With rVV10, we obtain for a S substitutional on Te (site 1 of 2) in SnTe2 (P63mc) (1/16 substitution) (remark: doubtful: it relaxed to a cell whose proportions differ from the given one's by over 8%) a substitution energy of -0.3 eV.
With B1WC, we obtain for Al2AsGa3P3Sb (C2) (remark: doubtful: it includes the strain energy of another functional's geometry) an energy of mixing from Ga3Al2P4Sb and Ga3Al2As4Sb in the Imm2 structure of 2.886 meV/atom.
Calculations on Al2Au7Cu (I4/mmm) with r2SCAN yield a density of states within about 0.2 eV of the Fermi level of 0.282 states/eV per atom.
Calculations on the (010) surface of MgZrNi2 (Amm2) (8.4 Å film) with PBEsol yield a surface energy of 1.8 J/m2.
With HSEsol, we obtain for the (0001) surface of Ir2Rh (P-3m1) (19.8 Å slab) a work function of 5.7 eV.
With PBEsol+DMFT, we obtain for the (001) surface of Co3PtNi2 (I41/amd) (21.0 Å film) a calculated band gap of 0.0 eV.
Calculations on Ga3Mn (P42/mnm) with PBEsol+SOC yield a magnetic moment of 0.2 μB/atom.
With r2SCAN, we obtain for the (010) surface of AuSb3Sn4 (Pmn21) (8.0 Å slab) a surface energy of 0.3 J/m2.